| compound | system | functional | remark | log10 of the rate constant in s⁻¹ from the adsorbed state at 400 °C |
|---|---|---|---|---|
| hydroxylated α-cristobalite SiO2(101) with 4.9 single silanols per nm² | reaction O-Y(C5H5)2* + O3 → O-Y(C5H5)(C5H5O3)* (oxidant's insertion; following O-H* + YCp3 → O-Y(C5H5)2* + CpH; the grafted Y is bonded to one O and one OH of the surface), 1.63 nm² slab cell | transition-state theory on rev-vdW-DF2//r²SCAN+rVV10 | not checked against measurements; one determinant describes ozone poorly | 10.6 |